crystal, method, remark, result
4H polytype of SiC containing 10^18.8 Al dopant atoms/cm³ after growth at 2200 °C in a 10^−1 bar hydrogen ambient with anion share 0.9, our DFT code (r2SCAN), "hydrogen from H2 or its compound with the anion, whichever gives it the lower chemical potential", log₁₀ of the valence-band hole concentration in cm⁻³ 18.08; acceptor ionization energy E_A 0.160 eV; supersaturation Δμ -1.55 eV
"WS2, doped with 10^20.7 cm⁻³ Nb, grown at 1100 °C with anion share 0.65", HSE06 defect energies with mass action, -, log₁₀ of the valence-band hole concentration in cm⁻³ 20.70; log₁₀ of the solubility C_sol in cm⁻³ 20.56; supersaturation Δμ 0.0991 eV
Tl-doped (10^18.6 cm⁻³) SnS alloyed with 50% SnSe and grown at 700 °C with an anion share of 1, VASP (PBEsol with hybrid band edges), -, log₁₀ of the valence-band hole concentration in cm⁻³ 19.82; acceptor ionization energy E_A 0.00151 eV; decimal logarithm of the compensation charge density in cm⁻³ 15.15; log₁₀ of the solubility C_sol in cm⁻³ 20.70; supersaturation Δμ -0.679 eV
"Si, doped with 10^20 cm⁻³ Ga, grown at 1200 °C", "HSE (25% exact exchange in Si, 33% in Ge) defect energies with mass action", -, log₁₀ of the valence-band hole concentration in cm⁻³ 20.00; supersaturation Δμ -0.0361 eV
"Ge, doped with 10^19.8 cm⁻³ Ga, grown at 900 °C", "HSE (25% exact exchange in Si, 33% in Ge) defect energies in mass action", -, log₁₀ of the valence-band hole concentration in cm⁻³ 19.80; log₁₀ of the solubility C_sol in cm⁻³ 20.72; supersaturation Δμ -0.619 eV
Cd-doped (10^16.3 cm⁻³) GaSe alloyed with 30% InSe and grown at 510 °C with an anion share of 1, our DFT code (r2SCAN), -, log₁₀ of the valence-band hole concentration in cm⁻³ 16.23; acceptor ionization energy E_A 0.105 eV; supersaturation Δμ -0.0360 eV
"BP, doped with 10^18 cm⁻³ Be and 10^16 cm⁻³ O, grown at 1100 °C with anion share 1", VASP (PBEsol), -, log₁₀ of the valence-band hole concentration in cm⁻³ 17.83; acceptor ionization energy E_A 0.0710 eV; decimal logarithm of the compensation charge density in cm⁻³ 15.31
"GaAs, doped with 10^18.5 cm⁻³ Zn, grown at 520 °C with anion share 0.5", our DFT code (r2SCAN), -, log₁₀ of the valence-band hole concentration in cm⁻³ 18.50; supersaturation Δμ -0.601 eV
Na-doped SnS (10^19.55 cm⁻³) grown at 550 °C with an anion share of 1, VASP (PBEsol), -, log₁₀ of the valence-band hole concentration in cm⁻³ 19.91; decimal logarithm of the compensation charge density in cm⁻³ 13.15; log₁₀ of the solubility C_sol in cm⁻³ 20.55; supersaturation Δμ -0.338 eV
Na-doped ZnTe (10^17.5 cm⁻³) grown at 320 °C with an anion share of 0.3, VASP (PBEsol with hybrid band edges), -, log₁₀ of the valence-band hole concentration in cm⁻³ 12.68; decimal logarithm of the compensation charge density in cm⁻³ 16.34; log₁₀ of the solubility C_sol in cm⁻³ 14.65; supersaturation Δμ 0.237 eV
Be-doped GaSe (10^16.55 cm⁻³) grown at 550 °C with an anion share of 1, VASP (PBEsol with hybrid band edges), -, log₁₀ of the valence-band hole concentration in cm⁻³ 13.67; decimal logarithm of the compensation charge density in cm⁻³ 16.15; supersaturation Δμ 0.134 eV
"magnesium-doped AlAs containing 40 mol% GaAs, with a dopant concentration of 10^18 cm⁻³, after growth in 10^−3 bar of hydrogen at 520 °C and anion share 0.8 followed by annealing at 350 °C", HSE (33% exact exchange) defect energies in mass action, -, log₁₀ of the valence-band hole concentration in cm⁻³ 17.83; supersaturation Δμ 0.218 eV